formula & symmetry & method & result \\
\hline
B2 YIn & Pm-3m & WC & density of states within about 0.4 eV of the Fermi level 0.630 states/eV per atom \\
monoclinic ZrWS4 & Pc, #7 & r2SCAN & density of states within about 0.4 eV of the Fermi level 0.384 states/eV per atom \\
orthorhombic NbMoIr2Si2 & Pmc21, #26 & RPBE & density of states within about 0.4 eV of the Fermi level 0.543 states/eV per atom; spin polarisation near the Fermi level 2.63 %; largest spin moment on one atom 0.291 μB \\
trigonal TaW2MoSe8 & P3m1, #156 & r²SCAN+rVV10 & density of states within about 0.4 eV of the Fermi level 0.189 states/eV per atom \\